Calculated properties

Compound; Symmetry; Case; Method; Remark; Formation enthalpy [eV]
Ga4AlP3Sb2; Cm; neutral Ga interstitial, 30-atom cell, from the pure elements; r²SCAN; -; 2.95
In2GaAlAs4; P3m1; neutral In-on-Ga antisite, 32-atom cell, from the pure elements; r²SCAN; doubtful: it includes the strain energy of another functional's geometry; 0.05
La5Ru3Al2; I213; neutral Al vacancy, 40-atom cell, from the pure elements; vdW-DF2; doubtful: it includes the strain energy of another functional's geometry; 1.59
CsSnGaF6; P1, No. 1; neutral F vacancy defect (Vac_F) (site 4 of 6), relative to the pure elements, supercell of 27 atoms; GGA-PBEsol; -; 5.17
ordered AgBr0.75I0.25; I-42m, No. 121; neutral Ag vacancy defect (Vac_Ag), relative to the pure elements, supercell of 32 atoms; HSE; doubtful: it includes the strain energy of another functional's geometry; 1.63
Ca2Cu4AlGe3; P-4m2; neutral Cu vacancy (site 3 of 3), 30-atom cell, from the pure elements; SevenNet-0 (machine-learned potential); -; 0.50
NbMoPt14; P4/mmm, No. 123; neutral interstitial N (N_i), relative to the pure elements, supercell of 32 atoms; r2SCAN+SOC; doubtful: it includes the strain energy of another functional's geometry; 2.32
Mn12Ge5; R32, No. 155; neutral Mn vacancy defect (Vac_Mn) (9-fold site), supercell of 34 atoms, under manganese-rich conditions; PET-OMat-S (machine-learned potential); -; 0.51
K2MgCoH6; P-3; neutral H vacancy, 30-atom cell, from the pure elements; HSE; doubtful: it includes the strain energy of another functional's geometry; 0.15
Pt5AlSn; P4/mmm, No. 123; neutral Al vacancy defect (Vac_Al), relative to the pure elements, supercell of 28 atoms; TM; doubtful: it includes the strain energy of another functional's geometry; 4.61
ordered Zr0.5Ti0.5I2; -; neutral Ti-on-Zr antisite defect (Ti_Zr) in a sheet, relative to the pure elements, supercell of 36 atoms; r²SCAN; -; 0.66
Mo2AsS2; P-1; neutral S-on-As antisite, 30-atom cell, from the pure elements; HSE; doubtful: it includes the strain energy of another functional's geometry; -0.61
Ga2Al2AsSb3; Pm, No. 6; neutral Ga vacancy defect (Vac_Ga) (site 2 of 4), relative to the pure elements, supercell of 32 atoms; GGA-PBEsol; doubtful; 2.04
barium orthothiosilicate; Ama2, No. 40; neutral S-on-Si antisite defect (S_Si), relative to the pure elements, supercell of 28 atoms; MACE-MPA-0 (machine-learned potential); -; 4.08
W2MoVSe8; Pmm2; neutral Se vacancy (site 4 of 4), 24-atom cell, from the pure elements; r2SCAN+rVV10; doubtful: the cells may be in different spin or electronic states, so their differences needn't come from the stated change; 2.47
Cd4HgS3Te2; Cm; neutral Hg-on-Te antisite (next to 2 Cd and 2 Hg), 30-atom cell, from the pure elements; DFT-LDA; doubtful: it includes the strain energy of another functional's geometry; 1.90
Y3AgIn5; P31m, No. 157; neutral interstitial H (H_i), relative to the pure elements, supercell of 27 atoms; r2SCAN+SOC; -; 0.00
Na2Pd3O4; Immm; neutral Na vacancy, 36-atom cell, from the pure elements; MACE-MPA-0+D3(BJ) (machine-learned potential); -; 2.50
AlAsSe3; C2/m, No. 12; neutral Al-on-As antisite defect (Al_As), relative to the pure elements, supercell of 30 atoms; DFT-LDA; doubtful: it includes the strain energy of another functional's geometry; -1.59
VW2Si6; C222, No. 21; neutral interstitial C (C_i), relative to the pure elements, supercell of 36 atoms; r²SCAN; -; 4.46
InGa3PAs3; R3m, No. 160; neutral Ga vacancy defect (Vac_Ga) (site 2 of 3), relative to the pure elements, supercell of 32 atoms; PET-OMAD-S (machine-learned potential); -; 3.60
Ba3MgAg3; P-1; neutral Mg vacancy, 28-atom cell, from the pure elements; HSE; doubtful: it includes the strain energy of another functional's geometry; 0.62
Zr6MnS2; P31m, No. 157; neutral interstitial Ar (Ar_i), relative to the pure elements, supercell of 27 atoms; r²SCAN; doubtful: it includes the strain energy of another functional's geometry; 7.84
NaLiNb2Se4; P-3m1, No. 164; neutral Na vacancy defect (Vac_Na), relative to the pure elements, supercell of 32 atoms; HSE; doubtful: it includes the strain energy of another functional's geometry; 1.15
Mo4C3; R3m, No. 160; neutral Mo vacancy defect (Vac_Mo) (site 3 of 4), supercell of 28 atoms, under molybdenum-rich conditions; DFT-LDA; doubtful: it includes the strain energy of another functional's geometry; 3.09
Ta2WRu9; P4/mmm, No. 123; neutral Ru vacancy defect (Vac_Ru) (site 3 of 4), relative to the pure elements, supercell of 48 atoms; r²SCAN; -; 2.57
Nb10Si7; P-31m, No. 162; neutral native Nb interstitial (Nb_i), supercell of 34 atoms, under niobium-rich conditions; DFT-LDA; doubtful: it includes the strain energy of another functional's geometry; 2.12
TiNi2Ga; P4/mmm; neutral Ni-on-Ti antisite, 32-atom cell, from the pure elements; HSE; doubtful: it includes the strain energy of another functional's geometry; 0.66
Sc2FeAu; P4/mmm; neutral Au-on-Fe antisite, 32-atom cell, from the pure elements; GGA-PBEsol; -; -0.84
IrAsTe; P21/c; neutral Ir vacancy, 24-atom cell, from the pure elements; GGA-PBEsol; -; 3.07
Ga6NAs4Sb; Cm, No. 8; neutral interstitial H (H_i), relative to the pure elements, supercell of 36 atoms; r2SCAN+D3(BJ); -; -0.44
Hf3Cu2Zn9; C2/m, No. 12; neutral interstitial O (O_i), relative to the pure elements, supercell of 28 atoms; HSE; doubtful: it includes the strain energy of another functional's geometry; -2.91